optB88-vdW//rev-vdW-DF2 predicts that N2H4(ads) → NH2NH(ads) + H(ads) on MeCp-covered Ir(111) (1.9 MeCp/nm²) (lateral cell area: 1.61 nm²) (remark: the same calculation in rev-vdW-DF2 missed its lab check on clean surfaces' barriers) has an Ea from the adsorbed reactant of 0.79 eV and an Ea of the reverse step, with the products adsorbed apart as the reference of 0.94 eV. HSE06 predicts that the complex formed by Ge at the Si position and a Si-site vacancy in beta-trisilicon tetranitride (lowest-energy structure taken separately for each charge) (remark: not checked against measurements) has a relaxation volume in charge state -2 with the Fermi level at the valence band maximum of 2.4 Å3, a relaxation volume ΔV_rel of the -2 charge state, Fermi energy at the conduction band edge of -2.0 Å3, a slope of defect formation energy vs. (001) biaxial tensile strain, charge state -2, Fermi level at VBM of 32 meV/%, a minimum ∂E_form/∂ε over orientations, uniaxial tension along [100] with lateral relaxation, charge state -2, Fermi level at Ev of -38 meV/% and a maximum strain derivative of the defect formation energy over orientations, uniaxial tension along [100], charge state -2, Fermi level at the VBM of 96 meV/%. r²SCAN+rVV10 predicts that Hf(NEtMe)4 adsorbed on fluorinated monoclinic HfO2(-111), with 18.3 F per nm² (coverage 0.76 per nm², intact) (remark: the surface is metastable, as it has a lower form; a bond of the surface opens) has a net atoms-in-molecules (Bader) charge on the adsorbate of 0.32 e and a vacuum level shift ΔE_vac due to adsorption of -1.63 eV. r²SCAN predicts that fcc Rh(111) with 8.0 × 10¹⁴ C atoms/cm², randomly deposited and annealed (arithmetic mean, n = 2 samples, simulation cell 100 Å² in area) (remark: not checked against measurements) has a k∥-conserving fraction of electron reflection of 0.29 and an interband reflection fraction for electrons of 0.51. RPBE//rev-vdW-DF2 predicts that atomic Zn adsorbed on Cu(111) (remark: the same calculation in rev-vdW-DF2 missed its lab check) has an adsorption energy E_ads (negative = bound) of -0.68 eV and a formation energy relative to Zn(s) of 0.05 eV. r²SCAN predicts that cubic rhodium aluminide(100) surface (Pm-3m, #221) (complementary Al and Rh terminations from cleaving a 1.49 Å interplanar gap, 17.9 Å slab, geometry optimized with 1×1 periodicity) (remark: r2SCAN probably overstates the clean faces' magnetism) has a workfunction (on the side cut with Al outermost) of 4.07 eV and a workfunction (on the side cut with Rh outermost) of 4.19 eV. r²SCAN predicts that (10-10) cleavage through a layer of substitutional Ga on Al sites in hexagonal aluminium nitride (P63mc, #186) (wurtzite, 1.62 Ga atoms/nm² (1 per 4 primitive surface cells), charge-neutral supercell, cleaved across an interlayer spacing of 1.79 Å, both faces terminated by Al and N) has a traction at a rigid opening displacement of 0.25 Å of 37.8 GPa, a traction at a rigid opening displacement of 0.45 Å of 44.1 GPa, a traction at a rigid opening displacement of 0.65 Å of 41.7 GPa, a traction at a rigid opening displacement of 0.9 Å of 34.4 GPa, a traction at a rigid opening displacement of 1.4 Å of 19.1 GPa and a traction at a rigid opening displacement of 2.2 Å of 6.04 GPa. r²SCAN+rVV10 on rescaled PBEsol geometries predicts that (110) cleavage through a layer of substitutional Ge on Fe sites in cubic elemental iron (Im-3m, #229) (germanium sheet concentration 4.55/nm², equivalent to 1 in every 4 primitive planar cells, neutral supercell, split at an interlayer distance of 1.97 Å) (remark: the same calculation in PBEsol missed its lab check) has a change in relaxed work of separation per Ge atom (bulk-to-surface segregation energy, negative if embrittling) of -0.98 eV and a relative change in relaxed cleavage energy compared with the pristine crystal of -11.8 %. r²SCAN predicts that boron-doped silicon (Fd-3m) with a substitutional dopant concentration of 9.2×10²⁰ cm⁻³ (1.85 at.%) (neutral dopants in a periodic supercell, undoped r2SCAN lattice parameters) (remark: not checked against measurements) has a computed band gap change due to dopant-induced lattice strain alone of -0.027 eV. r²SCAN gives a Ga atom (bonded to 5 O; 3.56 Å from the defect) at interstitial H (charge -1; as H on metal; nearest metals Zn at 1.6 Å, Zn at 1.7 Å, In at 3.2 Å, In at 3.2 Å and Ga at 3.3 Å) in amorphous InGaZnO4 (remark: not checked against measurements; a learned potential made the glass; usually not the lowest form at this charge; without the cell's charged background, about 0.2 eV higher per unit of positive charge; with the core hole its sign may differ) an initial-state gallium 1s core-electron binding energy minus its mean value in the film without defects of -0.09 eV and a defect-induced initial-state shift in the Ga 1s binding energy of the same atom of -0.13 eV. rev-vdW-DF2 predicts that Ti(HN(CH3)2)(N(CH3)2)2CpN adsorbed on N/Ti-terminated TiN(100) has a net QTAIM charge on the adsorbate of -1.08 e, an adsorbate-induced work function change, one adsorbate per 1.34 nm² of 0.20 eV and a top harmonic vibrational frequency of the adsorbed species of 3160 cm⁻¹. HSE06-D3(BJ)//r²SCAN+rVV10 predicts that the reaction SiH3CH3(g) → SiH2CH3* + H* (dissociative adsorption; SiH2CH3 goes to the C atom and H to the Si atom) at the two atoms of one dimer (bare Si and bare C) on adsorbate-free Si(001)-(2×1) (lateral cell area of 2.36 nm²) (remark: not checked against measurements) has an adsorption energy prior to reaction, negative for binding of -0.56 eV and a product energy referenced to the separated reactants of -2.52 eV. PBEsol predicts that the band of the bend of OH bonded to Si (mixed with the Si-O stretch of OH bonded to Si; motion of the slab's own bonds; the 2nd highest in wavenumber of 4 such; one mode per cell) at the reacting site before the step O-H* + SiMe2(NMe2)2 → O-SiMe(NMe2)2* + CH4 on amorphous SiO2 surface model (OH coverage = 4.1 nm⁻²) (A_cell = 1.5 nm²) (remark: such values missed their lab check in r2SCAN+rVV10; one small patch, and a learned potential made the glass) has a harmonic wavenumber of 1057 cm⁻¹. transition-state theory on optB88-vdW//r²SCAN+rVV10 gives the reaction HfCp(NMe2)3 → Hf(C5H5)(NMe2)2* + NMe2* (HfCp(NMe2)3 = (cyclopentadienyl)tris(dimethylamido)hafnium) at a full inhibitor layer of trimethoxy(propyl)silane (bound by Si(nPr)(OMe)3 → SiC5H13O2* + CH2O* + ½ H2; 2.0 per nm²) on bare W(110) (1.48 nm² cell, gas at 10 Pa) (remark: not checked against measurements; from a constrained structure, not a true saddle; the final products' energy is unknown; the inhibitors move aside, over an unknown barrier; with estimated vibrations) a log10(r_net / s⁻¹) per site at 150 °C, competing reactions neglected of -43.2, a log10(r_net / s⁻¹) per site at 250 °C, competing reactions neglected of -36.3 and a log10(r_net / s⁻¹) per site at 350 °C, competing reactions neglected of -31.6. rev-vdW-DF2 gives one Sb atom filling a single Al vacancy 2.2 Å beneath the Al/Ir-terminated (110) facet of IrAl a Sb z-coordinate relative to the top atoms of the clean slab (positive towards vacuum) of -2.12 angstrom, an off-site relaxation distance of antimony of 0.12 angstrom, a minimum Sb–Ir interatomic distance of 2.56 angstrom, a minimum Sb–Al interatomic distance of 3.04 angstrom, a Bader charge on Sb of 0.90 e and a largest host-lattice atomic displacement u_max of 0.23 angstrom. ωB97M-V/SMD//B3LYP-D4 predicts that H3O⁺-assisted cleavage of the W–O bond by HF in water for the WO2(OH)-OWO2OH cluster model of WO3 (1 M preassembled etchant plus 3 more explicit water molecules, initial binding of the incoming ligand at the metal, not the lowest channel identified) (remark: this method missed its lab check; the metal has fewer neighbors than in many solids, so may react far more easily than its film; the metal may hold too few waters; ωB97M-V's barriers on metals are below measured ones; forms with a further bridge, which can be much lower, were left out) has a free energy of activation ΔG_act (25 °C, max. rise from reactants or any prior minimum) of 49.0 kJ mol⁻¹. PBE0-D3(BJ)//ωB97X-D3(BJ) gives gaseous SnBr2I (name: dibromoiodotin) (remark: not checked against measurements) an ionisation energy (vertical) of 8.71 eV, an AIE of 8.06 eV and an EA (adiabatic) of 3.87 eV. PBEsol on r²SCAN geometries gives the O recoil in disilicon dinitride oxide (sinoite-type, a > b > c, coordinated by 2 Si, 200-atom cell, T = 0 K, initial velocity along [0.34 -0.12 -1], 70° from a bond vector toward a neighbor, aimed to miss the N atom 3.4 Å ahead by 0.9 Å, one run at a recoil energy of 10.9 eV) (remark: not checked against measurements) a trajectory's peak potential energy above that of the defect-free crystal of 8.60 eV. TASK gives LaNi2Si (R-3m) (remark: not checked against measurements) a (ρ₀λ)_a, constant mean free path of 9.33 ×10⁻¹⁶ Ω m², a c-axis ρ₀λ figure of merit in the constant-mean-free-path approximation of 30.9 ×10⁻¹⁶ Ω m² and a (ρ₀λ)_avg, average over transport directions, constant mean free path of 12.2 ×10⁻¹⁶ Ω m². ωB97M-V//ωB97X-D3(BJ) gives the gas-phase dissociation SiH2(NH2)2⁺ → SiH(NH2)2⁺ + H (remark: not checked against measurements) a reaction energy for dissociation at 0 K of 0.68 eV. r²SCAN+rVV10 predicts that one HF molecule in amorphous Si28B6P4O75 (BPSG, 3 B : 2 P : 14 Si) (remark: not checked against measurements; the glass is a bond-switching model; for the intact gas, which may also react with the glass) has an E(host + gas) − E(host) − E(free gas) at the most stable site (median of 5 cells) of -0.71 eV and a median solution energy over 5 cells with zero-point correction (most favourable site in each, relative to the free gas, negative if bound) of -0.64 eV. r²SCAN predicts that an O vacancy holding one H in amorphous Ga2O3 (charge -1, with H bonded to Ga at 1.54 Å, and 2.45 Å from the nearest O) (remark: a learned potential made the glass; this method's wavenumbers just missed their lab check) has an ω_max of H (harmonic) of 2025 cm⁻¹ and a Bader charge of H of -0.43 e. r²SCAN predicts that the O-site N dopant in amorphous InGaZnO (In/Ga/Zn = 1/4/1) (for EF at the conduction band minimum and ½N2 and ½O2 reservoirs, at the oxygen site formerly bound to gallium at 1.83, 1.92 and 2.15 Å) (remark: a learned potential made the glass; not checked against measurements, and a related check on crystals missed; one site in one model; includes a lasting rearrangement of the glass) has a formation energy of the defect in the +1 charge state of 5.44 eV. HISS + one-dimensional multiphonon theory with HSE06 coupling gives W at the Hf position in monoclinic hafnium zirconate (Pc, #7) (total spin moment of 2 μB in the -2 charge state and 1 μB in the -3 charge state) (remark: one charge is never the lowest (negative U); such values missed their lab check badly, and real capture can be far faster) a σn (direct multiphonon, 300 K, q = -2) of 2e-20 cm². CCSD(T)//ωB97X-D3(BJ) predicts that the gas-phase dissociative ionization e⁻ + SiH3CH2SiH2Me → SiH3CH2SiHCH3⁺ (rearranged) + H + 2 e⁻ (parent molecule: 1,3-disilabutane) (remark: not checked against measurements) has a thermochemical threshold at 0 K of 10.23 eV. r²SCAN ΔSCF on r²SCAN+rVV10 geometries predicts that a Hf atom (bonded to 4 O) of gaseous tetrakis(tert-butoxo)hafnium (Hf(OtBu)4) (isolated molecular species) (remark: its lab check passed, but lacked some of these elements; less sure for a transition metal in a compound) has a Hf 4f7/2 binding energy shift relative to Hf bonded to 4 Cl in gas-phase HfCl4 of -3.19 eV, an initial-state term of ΔEB(Hf 4f7/2) relative to Hf attached to 4 Cl in HfCl4 gas of -3.15 eV and a core-hole screening part of the Hf 4f7/2 CLS relative to Hf coordinated to 4 Cl in an isolated HfCl4 molecule of -0.04 eV. r²SCAN+rVV10 predicts that Ta/N co-substituted polar orthorhombic HfO2, Ta at 6.25% of the cation sublattice and N at 3.12% of the anion sublattice (fully relaxed at zero stress, one Hf30Ta2O62N2 special quasirandom structure, uniform switching path that exchanges the polar and spacer layers) (remark: not checked against measurements) has a ΔEsw (switching barrier) of 82.8 meV per formula unit, an energy difference between the reversed and initial states at fixed dopant positions of 8.4 meV per formula unit and a c-axis spontaneous polarization, half the polarization change on switching of 54.8 μC/cm². transition-state theory on rev-vdW-DF2//r²SCAN+rVV10 gives the reaction Mo(CO)6 → Mo(CO)5* + CO* at a full inhibitor layer of 1,3-dimethylimidazol-2-ylidene (bound by IMe → C5H7N2* + ½ H2; 2.6 per nm²) on clean Mo(110) surface (cell footprint 1.54 nm², gas pressure set to 10 Pa) (remark: not checked against measurements; an unconfirmed saddle; the inhibitors move aside, over an unknown barrier; with estimated vibrations) a log10(r_net / s⁻¹) per site at 150 °C, competing reactions neglected of -16.6, a log10(r_net / s⁻¹) per site at 250 °C, competing reactions neglected of -14.1 and a log10(r_net / s⁻¹) per site at 350 °C, competing reactions neglected of -12.4. scalar-relativistic r²SCAN gives an isolated neutral F–Cr atom pair (lowest unrestricted SCF solution located) a N↑ − N↓ at 0.9 Å separation of 1, a N↑ − N↓ at 1 Å separation of 1, a N↑ − N↓ at 1.1 Å separation of 5, a N↑ − N↓ at 1.2 Å separation of 5, a N↑ − N↓ at 1.3 Å separation of 5 and a N↑ − N↓ at 1.4 Å separation of 5. RPBE//r²SCAN+rVV10 predicts that the etch step *OH + *OH → *O + H2O(g) (H2O forming from OH and a neighbouring OH; once the site has reacted with 2 HF) on bare rutile TiO2(110) (1.15 nm² cell) (remark: not checked against measurements; a better way to the gas may need less; sensitive to the slab's thickness; the initial surface may have a lower form) has an overall activation barrier including product desorption (maximum energy increase from any state to a subsequent one) of 1.10 eV. r²SCAN+rVV10 gives the reaction O-H* + Ru(tmm)(CO)3 → O-Ru(CO)3(tmm·H)* (Ru(tmm)(CO)3 = tricarbonyl(trimethylenemethane)ruthenium) at a full inhibitor layer of 3-hexyne (bound by hexyne + H* → C6H11*; 3.0 per nm²) on hydroxylated m-ZrO2(-111), bridging OH coverage 4.5 nm⁻² (slab cell with a surface area of 1.33 nm²) (remark: not checked against measurements) an adsorbed-product state energy with respect to the isolated reactants of 2.37 eV. r²SCAN + T-matrix and Boltzmann transport gives the K interstitial in elemental silicon (charge state +1, free-carrier scattering neglected) (remark: this method missed its lab check on dopants that give free carriers) a defect concentration giving ΔκL/κL,0 = −10% at 300 K of 7.5e+18 per cm³ and a defect concentration giving ΔκL/κL,0 = −50% at 300 K of 1.2e+20 per cm³.